DFT results

Task: estimate the RPBE//rev-vdW-DF2 result for CH3OH* dissociation to CH3* + OH* on Ru(0001) with 0.6 p-cymene/nm² preadsorbed (1.59 nm² cell, cymene: p-cymene) (remark: the clean surface's cell may differ in width).
Answer: transition-state energy relative to that on the clean surface, both referenced to the gas phase 0.19 eV

Q: What does RPBE//rev-vdW-DF2 give for the dissociation of adsorbed CH3CH2OH into adsorbed CH3CHOH and H on the Ir(111) surface precovered with 1.9 MeCp ligands per nm² (1.61 nm² surface supercell) (remark: it binds differently on the clean surface; the clean surface's cell may differ in width)?
A: The transition-state energy relative to that on the clean surface, both referenced to the gas phase is 0.33 eV.

Task: estimate the r2SCAN+rVV10//rev-vdW-DF2 result for the reaction Rh(acac)3* → Rh(CH3C(O)CHC(CH2)O)(acac)2* + H* on Rh(211) precovered with 5.6 NH per nm² (1.78 nm² cell, acac: acetylacetonate) (remark: the same calculation in rev-vdW-DF2 missed its lab check on clean surfaces' barriers; the slab's lower magnetic state isn't used; it binds differently on the clean surface).
Answer: transition-state energy relative to that on the clean surface, both referenced to the gas phase 2.16 eV

Q: What does rev-vdW-DF2 give for the reaction MoF6* → MoF5* + F* on Mo(110) precovered with 3.6 CH3 per nm² (1.12 nm² cell) (remark: this method missed its lab check on clean surfaces' barriers; the saddle is mainly another motion than the bond's breaking; the clean surface's value is doubtful; further bonds break past the saddle)?
A: The transition-state energy relative to that on the clean surface, both referenced to the gas phase is -0.22 eV.